- amorphous InGaZnO4 generated with a cooling rate of 3 K/ps, In atom (bonded to 6 O at 2.10 to 2.23 Å), defect-free, quenched sample 5: r2SCAN meta-GGA (remark: such values missed their lab check, which had only other elements; a learned potential made the glass) ¹¹⁵In NMR quadrupolar coupling parameter C_Q -142 MHz, η (EFG) 0.55
- In2O3 in the amorphous phase, In atom (bonded to 6 O at 2.03 to 2.26 Å), defect-free, quenched sample 1: LAK on r²SCAN geometries (remark: such values missed their lab check, which had only other elements; a learned potential made the glass; the sign means little, as η is near 1) ¹¹⁵In NMR quadrupolar coupling parameter C_Q 180 MHz
- amorphous indium zinc oxide with an atomic In:Zn ratio of 1:5, In atom (bonded to 5 O; 3.71 Å from the defect) at an O vacancy holding two H (charge 0; as two H on metals; the missing O was bonded to 3 In; nearest metals In at 2.0 Å, In at 2.3 Å, In at 2.8 Å, Zn at 3.5 Å and Zn at 3.6 Å): r2SCAN meta-GGA (remark: such values missed their lab check, which had only other elements; a learned potential made the glass) ¹¹⁵In NMR quadrupolar coupling parameter C_Q -198 MHz, η (EFG) 0.53